Simulation summary

## scandium indium nitride Sc2InN3 (P-3m1), (10-10) face, film thickness 11.1 Å
HSE06+D3(BJ)-ATM results
conduction band minimum below the vacuum level: 3.19 eV

## Ga5AlN6 (Cm), neutral Ga vacancy (site 4 of 5), 24-atom cell
PBE results
remark: doubtful
total magnetization of the cell: 2.999 μB

## calcium cadmium oxide CaCd5O6 (C2/m)
PBE results
cell parameter a: 17.54 Å
b lattice parameter: 3.401 Å
c: 5.857 Å

## zinc-blende BP (110) surface (F-43m), film thickness 11.3 Å
PBE results
mean nearest-neighbour (NN) spacing: 1.938 Å
vertical distance between the film's topmost and bottommost nuclei: 9.918 Å
shortest interatomic distance: 1.896 Å

## Hf2GeSiO8 (I-4), tantalum-on-hafnium substitution (site 2 of 2), sublattice concentration 1/4
revPBE results
total magnetization of the cell: 1 μB
largest on-site spin moment: 0.713 μB

## 4H-ZnS, gold-on-zinc substitution (site 1 of 2), 25% Au doping
PBEsol results
cell parameter a: 3.818 Å
c: 12.57 Å
⟨d⟩ from the doped site to its 4 NNs: 2.394 Å
change in cell volume per atom: 3.063 %

## Zn2SeTe (P3m1)
PBEsol+D3(BJ) results
computed minimum direct band gap: 0.425 eV
measured: ZnSe0.5Te0.5 (alloy, F-43m): band gap 2.3 eV

## lithium gallium aluminum germanide Li2Ga2AlGe (P1), zinc-on-gallium substitution (site 3 of 4), sublattice concentration 1/8
PBE results
density of states within about 0.4 eV of the Fermi energy: 0.294 states/eV per atom

## Sb2STe2 (R3m), two-dimensional (2D) nanosheet, 1 layer thick
PBEsol+D3(BJ) results
remark: doubtful
VBM depth below vacuum: 4.71 eV

## ordered Ga0.2Al0.8P (Cm), neutral antisite phosphorus on the aluminum sublattice (site 2 of 4), 30-site supercell, all Δμ = 0 relative to the elemental phases
PBE results
E_form: 3.05 eV

## magnesium cadmium zinc sulfide Mg2CdZnS4 (R3m), neutral antisite magnesium on the zinc sublattice, 32-site supercell, all Δμ = 0 relative to the elemental phases
r2SCAN results
E_form: -1.44 eV

## SrAuAs (Cmcm), Si substituting for As, under +3% of biaxial strain in the (10-10) plane (on the ordered crystal's own axes), 1 in 8
r²SCAN+D3(BJ) results
computed energy gap between occupied and unoccupied states: 0.000 eV

## Ti3WAl8 intermetallic (Amm2), neutral vacant aluminum site (next to 8 Al, 2 Ti and 2 W), 36-site supercell, all Δμ = 0 relative to the elemental phases
r2SCAN results
E_form: 1.49 eV

## cubic Laves phase HfZn2, neutral hydrogen interstitial defect, supercell of 24 atoms
PBEsol results
remark: doubtful: the average over energy may be far from the value at the Fermi level itself, and can even change the other way
density of states within about 0.4 eV of the Fermi energy: 0.812 states/eV per atom

## AgInSn intermetallic (P3m1)
PBEsol results
formation energy from the elements: 0.02 eV/atom

## Rh, (0001) slab, about 11 Å thick, with palladium in place of the outermost rhodium
PBEsol results
mean nearest-neighbour (NN) spacing: 2.666 Å
separation of the outermost nuclei along the surface normal: 8.752 Å
nearest-neighbor distance between a substituted site and the rest of the film: 2.724 Å

## WSiC2 (R3m), boron-on-silicon substitution, sublattice concentration 1/7
PBEsol results
density of states within about 0.4 eV of the Fermi energy: 0.362 states/eV per atom

## Sn3PtSe2S6 (R-3m)
PBE results
remark: doubtful: it includes the strain energy of another functional's geometry
formation energy from the elements: -0.37 eV/atom

## cadmium tin oxide CdSnO3 (C2/m)
PBE results
computed band-gap energy: 0.72 eV
measured: CdSnO3 (perovskite): band gap 3.0 eV

## RuNi intermetallic (R-3m), (10-10) face, film thickness 5.3 Å
r2SCAN results
density of states within about 0.2 eV of the Fermi energy: 1.852 states/eV per atom

## Ga6Te3Se2S, two-dimensional (2D) nanosheet
SCAN results
remark: doubtful
VBM depth below vacuum: 5.09 eV

## HfNbAl6 intermetallic (C2/m)
PBE results
formation energy from the elements: -0.41 eV/atom

## orthorhombic SiS2 (Ibam), neutral vacant silicon site, supercell of 36 atoms
HSE06@PBE results
computed widest band gap in the vicinity of the Fermi level: 3.447 eV
computed energy gap between occupied and unoccupied states: 3.447 eV

## ordered SnS0.5Se0.5 (Amm2), two-dimensional (2D) nanosheet, 1 layer thick
LDA results
remark: doubtful
conduction band minimum below the vacuum level: 3.63 eV